We ran LDA on Rh4Pt [I4/m, tetragonal] (remark: doubtful: it includes the strain energy of another functional's geometry) and found that its formation energy per atom is 0.00 eV per atom. When a neutral Ag vacancy in ScZrIrAg [F-43m] (32-atom cell, from the pure elements) is calculated with PET-OMAD-S (machine-learned potential), the ΔE_f is 0.40 eV. We ran PET-OMat-S (machine-learned potential) on Y2HfZrZn12 [P-6m2] and found that its elastic stiffness coefficient c44 is 34.19 GPa, its highest Γ-point phonon frequency of the simulation cell is 215.5 cm-1, its YZrZn6–YHfZn6 mixing energy (P-6m2 endmembers as reference) is 0.042 meV atom⁻¹ and its ν_VRH is 0.405. We ran LDA on the point defect V_Hf⁰ (10-fold site) in a sheet of Hf3Se2 (Hf-rich case, periodic cell with 20 atoms) (remark: doubtful: it includes the strain energy of another functional's geometry) and found that its ΔE_f is 3.62 eV.